With hybrid DFT (HSE06), we obtain for a Si vacancy near the interface of SiO2 on 4H-SiC(11-20) (0.7 Å into the 4H-SiC from interface 1, at a site bonded to 3 C + 1 O) (remark: one site in one model; one charge is only metastable; the defect moves or rebonds away from this site; includes a wider rearrangement of the stack; its rebonding leaves an atom further out short of a bond; this method missed its lab check) a transition level above valence band of 4H-SiC (-1/-2) of 3.32 eV, a transition level below conduction band of 4H-SiC (-1/-2) of -0.19 eV, a transition level above valence band of amorphous SiO2 (-1/-2) of 5.73 eV, a transition level below conduction band of amorphous SiO2 (-1/-2) of 1.75 eV, a transition level above valence band of 4H-SiC (-1/-3) of 3.18 eV and a transition level below conduction band of 4H-SiC (-1/-3) of -0.05 eV.